According to RPBE//rev-vdW-DF2, the reaction HfBr* + H* → Hf* + HBr* on Si-terminated HfSi(210) (axes b < c < a) (remark: no saddle, and the path may rise further) has a barrier along the proposed path, relative to the separately adsorbed reactants of 2.46 eV.
According to rev-vdW-DF2, the reaction Ni(tmeda)Cl* + AlH(CH3)2Cl* → NiH(tmeda)Cl* + Al(CH3)2Cl* on Al-terminated NiAl(100) (tmeda: tetramethylethylenediamine) (remark: this method missed its lab check; a bond is so stretched that an adsorbate may be little more than its pieces; the barrier may be far too high, as the path may not begin at the reactant's lowest pose; no saddle, as the path falls straight to the products) has a barrier along the proposed path, relative to the separately adsorbed reactants of 0.44 eV.
According to optB88-vdW//rev-vdW-DF2, the reaction dmap* + HCOOH* → Hdmap* + HCOO* on Cu(111) (Hdmap: 1-dimethylamino-2-propanol, dmap: 1-dimethylamino-2-propoxide) (remark: the same calculation in rev-vdW-DF2 missed its lab check; no saddle, as the path falls straight to the products; the top lies below the separated reactants or products) has a barrier along the proposed path, relative to the separately adsorbed reactants of -0.01 eV.
According to RPBE//rev-vdW-DF2, the reaction ScBr3* + SiH3* → ScBr2* + SiH3Br* on Sc/Si-terminated ScSi(010) (axes c < a < b) (remark: no saddle, and the path may rise further) has a barrier along the proposed path, relative to the separately adsorbed reactants of 2.14 eV.
According to r2SCAN+rVV10//rev-vdW-DF2, the ε-TaN(10-11) surface reaction Ta(NH2)I4(ad) + H(ad) → Ta(NH2)I3(ad) + HI(ad) (N termination) (remark: the same calculation in rev-vdW-DF2 missed its lab check; the barrier may be far too high, as the path may not begin at the reactant's lowest pose; no saddle, and the path may rise further) has a barrier along the proposed path, relative to the separately adsorbed reactants of 2.39 eV.
According to r2SCAN+rVV10//rev-vdW-DF2, the reaction Ir(acac)(CO)2* + O* → Ir(CH3C(O)CHC(CH2)O)(CO)2* + OH* on Ir(100) (acac: acetylacetonate) (remark: the same calculation in rev-vdW-DF2 missed its lab check; no saddle was found on the path) has a barrier along the proposed path, relative to the separately adsorbed reactants of 0.72 eV.